Relaxed structures from a DFT study of interstitial O at the Ga core of the 90° Shockley partial in GaAs (F-43m)

They can include metastable forms and reference structures, such as a clean host or a free molecule. Learned potentials proposed many of the starting structures, and made any amorphous part.

The defect in the dipole's cell (As288Ga288O, charge -2), relaxed in r2SCAN:
577
Lattice="19.6274 -19.6999 0.0151 21.968 19.6999 -0.0305 0 0 16.0337" pbc="T T T"
Ga 22.704 -15.994 0.012
As 15.669 -13.531 0.008
As 22.614 -13.536 0.01
Ga 17.989 -12.71 0.011
Ga 24.895 -12.672 0.004
As 10.973 -10.256 0.019
As 17.963 -10.25 0.01
As 24.874 -10.23 0.005
Ga 20.283 -9.433 0.009
As 20.321 -6.977 0.012
As 27.201 -6.985 0.008
Ga 29.504 -6.188 0.022
Ga 8.584 -6.109 0.019
Ga 15.699 -6.138 0.005
Ga 22.638 -6.149 0.009
As 8.505 -3.655 0.021
As 15.838 -3.68 0.003
As 22.757 -3.696 0.014
As 29.551 -3.745 0.021
Ga 3.8 -2.864 0.012
Ga 18.202 -2.867 0.006
Ga 25.074 -2.857 0.002
As 18.567 -0.425 0.01
As 25.392 -0.416 0.002
Ga 1.104 0.414 0.024
Ga 7.747 0.392 0.046
Ga 20.881 0.418 -0.002
As 28.137 2.821 0.001
As 35.432 2.819 -0.004
As 21.153 2.869 0.003
Ga 30.544 3.573 0.05
Ga 16.652 3.738 -0.004
Ga 23.486 3.701 0.003
Ga 37.734 3.709 -0.018
As 30.59 6.079 0.017
As 16.715 6.172 0.001
As 23.587 6.159 0.002
Ga 32.922 6.945 -0.011
Ga 19.009 6.985 -0.003
Ga 25.917 6.976 0.007
As 12.127 9.406 -0.016
As 19.022 9.431 -0.003
As 25.945 9.438 -0.001
Ga 14.426 10.202 0.017
Ga 21.319 10.261 -0.009
Ga 28.271 10.26 0.005
As 14.402 12.638 0.046
As 21.276 12.715 -0.016
As 28.239 12.724 -0.009
Ga 16.685 13.463 -0.017
Ga 23.577 13.542 -0.016
As 23.467 15.997 -0.027
Ga 18.845 16.794 -0.023
As 3.441 -0.412 0.08
Ga 14.302 0.578 0.122
Ga 31.86 -3.031 0.171
O 12.666 -0.055 0.409
As 32.371 -0.64 0.631
Ga 11.311 0.527 1.457
As 34.677 -0.615 1.712
Ga 12.17 -6.03 1.95
As 12.233 -3.544 1.861
As 28.712 -0.455 1.95
As 10.954 2.937 1.908
As 16.971 -16.817 2.005
Ga 19.272 -15.985 2.014
As 19.161 -13.532 2.012
As 26.034 -13.501 1.995
Ga 14.456 -12.747 2.013
Ga 21.466 -12.712 2.012
As 14.458 -10.261 2.01
As 21.435 -10.258 2.011
As 28.301 -10.257 1.993
Ga 30.613 -9.508 2.002
Ga 9.813 -9.386 2.026
Ga 16.793 -9.434 2.016
Ga 23.737 -9.427 2.012
As 30.605 -7.085 2.007
As 16.836 -6.965 2.023
As 23.769 -6.977 2.012
As 9.824 -6.892 2.016
Ga 19.174 -6.154 2.018
Ga 26.075 -6.163 2.008
As 5.015 -3.669 2.025
As 19.305 -3.695 2.027
As 26.165 -3.711 2.007
Ga 35.097 -3.026 1.982
Ga 21.643 -2.86 2.017
Ga 28.473 -2.913 2.019
Ga 14.678 -2.791 1.975
As 21.945 -0.411 2.026
Ga 24.278 0.431 1.992
Ga 39.292 0.431 1.976
As 4.219 2.873 2.004
As 17.73 2.864 2.007
As 24.628 2.876 2.012
Ga 34.134 3.562 1.991
Ga 20.033 3.697 2.01
Ga 27.005 3.674 2.009
Ga 6.471 3.759 1.967
Ga 13.215 3.779 1.978
As 27.082 6.145 2.012
As 34.088 6.07 1.987
As 13.262 6.207 1.995
As 20.133 6.152 2.005
Ga 29.434 6.937 2.026
Ga 8.694 7.014 1.951
Ga 15.568 6.965 2.004
Ga 22.442 6.985 2.005
As 15.578 9.402 2.013
As 22.472 9.443 1.999
As 29.46 9.43 2.008
Ga 17.867 10.23 2.003
Ga 24.786 10.272 2.001
As 17.831 12.676 1.996
As 24.756 12.732 1.993
Ga 20.113 13.517 1.991
Ga 27.073 13.571 1.998
As 20.007 15.969 1.977
Ga 22.282 16.813 1.978
As 21.97 19.271 1.991
Ga 32.893 -6.308 2.095
Ga 7.334 -2.79 2.061
As 15.291 -0.401 2.102
Ga 4.617 0.423 2.085
Ga 17.569 0.407 2.068
As 31.688 2.75 2.102
As 32.854 -3.884 2.196
As 6.989 -0.34 2.231
Ga 30.985 0.365 2.372
As 11.732 -0.376 3.736
Ga 35.692 0.403 3.83
Ga 11.18 -2.77 3.937
As 38.081 -0.431 3.9
Ga 27.653 0.39 3.946
Ga 9.845 3.809 3.937
As 9.838 6.237 3.949
As 20.426 -16.824 4.019
Ga 22.716 -15.993 4.026
As 15.666 -13.544 4.012
As 22.609 -13.542 4.018
Ga 17.988 -12.72 4.014
Ga 24.899 -12.717 4.014
As 10.976 -10.26 4.024
As 17.965 -10.26 4.014
As 24.86 -10.272 4.013
Ga 27.157 -9.474 4.003
Ga 13.298 -9.383 4.006
Ga 20.285 -9.441 4.015
As 20.327 -6.984 4.016
As 27.157 -7.043 4.011
As 13.318 -6.892 3.987
Ga 29.468 -6.331 4.011
Ga 22.642 -6.152 4.015
Ga 15.676 -6.107 4.025
Ga 8.668 -6.001 4.028
As 29.453 -3.919 4.004
As 36.233 -3.771 4.005
As 22.764 -3.699 4.015
As 15.773 -3.641 4.029
As 8.688 -3.492 4.035
Ga 3.778 -2.879 4.02
Ga 18.162 -2.856 4.029
Ga 25.08 -2.872 4.01
As 3.424 -0.425 4.035
As 25.344 -0.419 4.008
Ga 1.115 0.421 4.006
Ga 14.05 0.409 4.029
As 28.144 2.826 4.035
As 35.405 2.85 3.975
As 14.287 2.872 3.973
As 21.157 2.872 4.018
As 7.562 3.002 3.995
Ga 16.591 3.674 4.004
Ga 23.488 3.708 4.013
Ga 37.738 3.695 3.97
As 16.682 6.126 4.007
As 23.595 6.169 4.01
Ga 32.932 6.943 4.001
Ga 12.135 7.007 3.999
Ga 18.982 6.955 4.007
Ga 25.927 6.994 4.009
As 12.128 9.433 4.007
As 19.011 9.406 4.003
As 25.967 9.463 4.003
Ga 14.439 10.182 4.026
Ga 21.308 10.245 4.004
Ga 28.299 10.304 4.003
As 21.27 12.7 3.995
As 28.301 12.789 3.996
Ga 16.686 13.48 4.003
Ga 23.569 13.53 3.995
As 23.452 15.983 3.986
Ga 18.847 16.816 3.967
As 18.55 -0.416 4.115
Ga 20.879 0.42 4.063
Ga 30.568 3.598 4.104
As 30.591 6.092 4.057
As 14.425 12.606 4.055
Ga 31.672 -3.056 4.196
Ga 8.068 0.616 4.31
As 31.15 -0.65 4.692
Ga 10.294 0.602 5.402
As 28.885 -0.617 5.799
As 34.803 -0.482 5.875
Ga 39.23 0.415 5.928
As 10.927 2.933 5.921
As 16.943 -16.827 6.011
Ga 19.253 -15.999 6.02
As 19.15 -13.542 6.022
As 26.036 -13.501 6.031
Ga 14.498 -12.703 6.017
Ga 21.458 -12.723 6.023
As 21.427 -10.267 6.021
As 28.304 -10.257 6.008
As 14.479 -10.232 6.007
Ga 30.609 -9.484 6.03
Ga 9.814 -9.391 6.029
Ga 16.811 -9.424 6.017
Ga 23.729 -9.439 6.016
As 30.602 -7.058 6.038
As 16.854 -6.964 6.012
As 23.759 -6.991 6.02
As 9.823 -6.898 6.031
Ga 19.19 -6.155 6.02
Ga 26.066 -6.195 6.019
Ga 12.173 -6.055 6.019
As 26.137 -3.751 6.021
As 4.994 -3.698 6.016
As 19.324 -3.701 6.018
As 12.227 -3.571 6.025
Ga 28.44 -3.021 5.998
Ga 21.664 -2.866 6.025
Ga 35.076 -2.945 5.99
Ga 7.299 -2.81 6.021
As 22.006 -0.42 6.043
Ga 24.322 0.435 6.034
As 4.223 2.88 6.017
As 17.697 2.859 6.019
As 24.626 2.883 6.022
Ga 13.221 3.718 5.984
Ga 20.017 3.683 6.017
Ga 26.986 3.695 6.014
Ga 34.224 3.681 6.021
Ga 6.487 3.759 6.026
As 20.122 6.143 6.015
As 13.25 6.164 5.996
As 27.077 6.161 6.018
As 34.148 6.15 6.003
Ga 15.556 6.944 6.013
Ga 8.701 7.007 5.972
Ga 22.436 6.974 6.013
Ga 29.421 6.976 6.034
As 15.579 9.379 6.022
As 22.468 9.433 6.009
As 29.453 9.455 6.015
Ga 17.867 10.218 6.006
Ga 24.783 10.258 6.008
As 17.838 12.663 5.997
As 24.748 12.717 5.999
Ga 20.113 13.527 5.994
Ga 27.063 13.548 5.996
As 20.002 15.984 5.978
Ga 22.28 16.826 5.985
As 21.959 19.284 5.968
Ga 32.903 -6.303 6.064
As 32.87 -3.876 6.121
Ga 14.641 -2.781 6.058
As 6.74 -0.399 6.106
Ga 4.461 0.417 6.061
Ga 17.323 0.414 6.085
As 31.903 2.814 6.111
As 14.921 -0.328 6.189
Ga 32.563 0.419 6.348
As 10.177 -0.384 7.693
Ga 10.809 -2.774 7.928
Ga 35.898 0.364 7.877
Ga 9.861 3.779 7.942
As 20.416 -16.824 8.027
Ga 22.706 -15.994 8.03
As 15.668 -13.535 8.026
As 22.613 -13.537 8.028
Ga 17.988 -12.714 8.028
Ga 24.895 -12.673 8.022
As 17.966 -10.253 8.025
As 10.979 -10.248 8.037
As 24.874 -10.231 8.022
Ga 13.312 -9.414 8.019
Ga 20.287 -9.435 8.027
Ga 27.178 -9.428 8.012
As 20.331 -6.978 8.027
As 27.202 -6.985 8.026
As 13.355 -6.941 8
Ga 29.509 -6.197 8.042
Ga 8.592 -6.113 8.038
Ga 15.705 -6.139 8.02
Ga 22.65 -6.15 8.029
As 36.225 -3.793 7.983
As 8.497 -3.656 8.042
As 15.838 -3.683 8.012
As 22.782 -3.693 8.029
As 29.563 -3.747 8.037
Ga 3.802 -2.863 8.032
Ga 18.202 -2.87 8.026
Ga 25.109 -2.862 8.032
As 18.552 -0.426 8.023
As 25.533 -0.421 7.963
As 38.209 -0.44 7.963
Ga 1.094 0.416 8.036
Ga 20.882 0.416 8.026
Ga 27.924 0.413 7.967
As 35.428 2.813 8.004
As 7.618 2.884 8.008
As 21.151 2.867 8.023
As 28.194 2.859 7.992
As 14.354 2.997 8.014
Ga 16.639 3.745 8.021
Ga 23.486 3.701 8.028
Ga 37.731 3.702 8
As 30.599 6.116 8.027
As 9.831 6.211 7.973
As 16.709 6.179 8.024
As 23.586 6.159 8.022
Ga 12.13 6.988 7.999
Ga 19.003 6.989 8.018
Ga 25.919 6.972 8.027
Ga 32.937 6.958 8.012
As 12.125 9.417 8.012
As 19.021 9.435 8.017
As 25.947 9.436 8.017
Ga 14.435 10.18 8.023
Ga 21.318 10.264 8.011
Ga 28.272 10.262 8.024
As 14.417 12.605 8.042
As 21.277 12.718 8.003
As 28.243 12.728 8.011
Ga 16.685 13.467 7.993
Ga 23.578 13.545 8.003
As 23.467 16 7.992
Ga 18.843 16.798 7.984
As 3.436 -0.412 8.096
Ga 7.883 0.401 8.095
Ga 30.595 3.63 8.071
Ga 31.881 -3.032 8.175
Ga 13.874 0.614 8.281
As 32.407 -0.635 8.562
Ga 11.641 0.612 9.36
As 34.695 -0.616 9.758
As 12.241 -3.559 9.882
As 10.963 2.937 9.926
As 16.96 -16.821 10.025
Ga 19.261 -15.986 10.031
As 19.158 -13.532 10.03
As 26.035 -13.498 10.011
Ga 14.458 -12.749 10.034
Ga 21.464 -12.71 10.029
As 14.462 -10.262 10.031
As 21.438 -10.256 10.029
As 28.298 -10.249 10.015
Ga 30.603 -9.488 10.03
Ga 9.816 -9.386 10.047
Ga 16.798 -9.438 10.032
Ga 23.741 -9.421 10.031
As 30.596 -7.063 10.044
As 16.847 -6.971 10.034
As 23.78 -6.971 10.032
As 9.827 -6.891 10.038
Ga 19.186 -6.156 10.032
Ga 26.087 -6.151 10.032
Ga 12.177 -6.043 9.969
As 5.018 -3.667 10.045
As 19.328 -3.698 10.034
As 26.198 -3.699 10.038
Ga 35.089 -3.033 9.998
Ga 21.672 -2.858 10.034
Ga 14.69 -2.81 9.995
As 22.039 -0.414 10.009
As 28.802 -0.449 10.047
Ga 17.511 0.407 10.046
Ga 24.408 0.415 10.003
Ga 39.258 0.423 9.986
As 4.223 2.877 10.02
As 17.722 2.864 10.023
As 24.657 2.87 10.018
Ga 34.128 3.554 10.01
Ga 20.028 3.696 10.027
Ga 27.032 3.656 10.039
Ga 6.477 3.762 9.984
Ga 13.207 3.824 9.989
As 27.095 6.134 10.023
As 34.095 6.067 10.006
As 13.266 6.241 10.022
As 20.13 6.152 10.022
Ga 29.442 6.943 10.05
Ga 8.693 7.022 9.972
Ga 15.574 6.982 10.028
Ga 22.44 6.985 10.024
As 15.579 9.414 10.037
As 22.471 9.444 10.017
As 29.463 9.434 10.026
Ga 17.866 10.242 10.02
Ga 24.786 10.272 10.018
As 17.825 12.688 10.014
As 24.757 12.733 10.011
Ga 20.108 13.524 10.006
Ga 27.075 13.572 10.018
As 19.996 15.974 9.992
Ga 22.272 16.815 9.992
As 21.943 19.271 9.99
Ga 32.905 -6.349 10.076
Ga 28.515 -2.902 10.056
Ga 7.338 -2.786 10.089
As 15.217 -0.4 10.052
Ga 4.626 0.427 10.087
As 31.692 2.776 10.099
As 32.876 -3.954 10.162
As 7.006 -0.334 10.234
Ga 31.077 0.371 10.321
As 11.758 -0.344 11.702
Ga 11.197 -2.737 11.945
As 38.093 -0.43 11.939
Ga 35.678 0.364 11.897
As 20.421 -16.821 12.032
Ga 22.711 -15.986 12.038
As 15.661 -13.554 12.032
As 22.611 -13.534 12.033
Ga 17.982 -12.723 12.033
Ga 24.902 -12.702 12.028
As 10.979 -10.263 12.044
As 17.966 -10.261 12.033
As 24.872 -10.254 12.032
Ga 13.298 -9.383 12.026
Ga 20.287 -9.438 12.033
Ga 27.169 -9.439 12.025
As 20.335 -6.981 12.034
As 27.186 -7.001 12.037
As 13.32 -6.889 12.011
Ga 29.486 -6.217 12.046
Ga 15.684 -6.12 12.032
Ga 22.651 -6.144 12.036
Ga 8.672 -5.991 12.049
As 36.224 -3.759 12.033
As 15.794 -3.659 12.033
As 22.789 -3.691 12.035
Ga 3.77 -2.878 12.035
Ga 18.181 -2.862 12.031
As 3.401 -0.425 12.02
As 18.602 -0.425 12.045
As 25.451 -0.415 12.044
Ga 1.093 0.421 12.004
Ga 14.078 0.402 12.04
Ga 20.927 0.416 12.024
As 35.383 2.823 12.001
As 14.29 2.872 11.972
As 21.172 2.871 12.022
As 7.56 3.006 12.011
Ga 16.59 3.68 12.02
Ga 23.506 3.7 12.025
Ga 37.712 3.68 11.992
Ga 9.845 3.808 11.951
As 16.683 6.133 12.028
As 9.838 6.238 11.966
As 23.603 6.164 12.02
Ga 32.935 6.937 12.022
Ga 12.13 7.021 12.023
Ga 18.983 6.96 12.024
Ga 25.935 6.987 12.022
As 12.126 9.447 12.029
As 19.008 9.411 12.019
As 25.971 9.46 12.017
Ga 21.306 10.249 12.02
Ga 28.303 10.304 12.024
As 21.265 12.704 12.011
As 28.305 12.79 12.015
Ga 16.677 13.495 12.022
Ga 23.564 13.531 12.01
As 23.444 15.984 12
Ga 18.84 16.823 11.988
As 29.509 -3.791 12.077
As 8.698 -3.481 12.056
Ga 31.777 -2.987 12.135
Ga 25.113 -2.855 12.051
As 32.284 -0.652 12.091
As 28.161 2.823 12.065
Ga 30.566 3.592 12.122
As 30.597 6.09 12.074
Ga 14.438 10.198 12.05
As 14.417 12.62 12.076
Ga 27.819 0.355 12.16
Ga 8.06 0.616 12.312
Ga 10.284 0.605 13.394
As 10.925 2.927 13.933
As 16.94 -16.831 14.03
Ga 19.249 -15.998 14.036
As 19.152 -13.54 14.039
As 26.033 -13.493 14.045
Ga 14.483 -12.717 14.034
Ga 21.46 -12.716 14.04
As 21.433 -10.259 14.04
As 28.307 -10.251 14.025
As 14.473 -10.241 14.025
Ga 30.607 -9.463 14.045
Ga 9.816 -9.386 14.046
Ga 16.806 -9.428 14.034
Ga 23.736 -9.423 14.033
As 16.85 -6.966 14.03
As 23.775 -6.972 14.04
Ga 19.186 -6.154 14.034
Ga 26.083 -6.149 14.041
Ga 12.172 -6.027 14.036
As 4.989 -3.7 14.03
As 19.323 -3.7 14.031
As 12.239 -3.531 14.04
Ga 21.663 -2.863 14.033
Ga 35.084 -2.912 14.03
Ga 7.294 -2.808 14.04
As 34.817 -0.464 13.996
As 21.996 -0.418 14.037
Ga 4.415 0.418 14.05
Ga 17.467 0.409 14.032
Ga 24.316 0.424 14.028
Ga 39.248 0.409 13.951
As 4.212 2.883 14.028
As 17.721 2.863 14.023
As 24.632 2.877 14.036
Ga 34.185 3.635 14.041
Ga 13.218 3.705 13.977
Ga 20.034 3.689 14.024
Ga 26.995 3.698 14.042
Ga 6.476 3.767 14.036
As 20.132 6.147 14.025
As 34.134 6.119 14.025
As 13.251 6.155 14.009
As 27.079 6.163 14.035
Ga 8.7 7.011 13.986
Ga 15.552 6.95 14.033
Ga 22.444 6.975 14.024
As 15.572 9.391 14.049
As 22.469 9.433 14.021
As 29.458 9.45 14.034
Ga 17.864 10.221 14.023
Ga 24.784 10.257 14.021
As 17.831 12.665 14.014
As 24.745 12.715 14.012
Ga 20.108 13.528 14.013
Ga 27.059 13.546 14.012
As 19.997 15.983 13.997
Ga 22.276 16.825 14.003
As 21.974 19.285 13.99
As 30.605 -7.034 14.054
As 9.827 -6.891 14.05
Ga 32.901 -6.263 14.091
As 32.87 -3.841 14.136
As 26.195 -3.706 14.056
Ga 14.674 -2.799 14.062
Ga 28.477 -2.801 14.06
As 29.092 -0.458 14.069
As 6.678 -0.405 14.07
As 15.134 -0.375 14.078
As 31.855 2.762 14.128
Ga 29.426 6.966 14.055
Ga 32.383 0.319 14.286
As 9.994 -0.391 15.672
Ga 10.816 -2.715 15.942
Ga 27.75 0.359 15.89
Ga 35.957 0.386 15.92
Ga 9.846 3.761 15.948
As 20.416 -16.826 16.042
Ga 13.304 -9.413 16.032
Ga 27.178 -9.427 16.028
As 13.347 -6.934 16.016
As 36.229 -3.801 16.008
As 38.248 -0.441 16.003
As 7.593 2.881 16.019
As 14.36 2.997 16.014
As 9.827 6.198 15.985
Ga 12.128 6.974 16.009
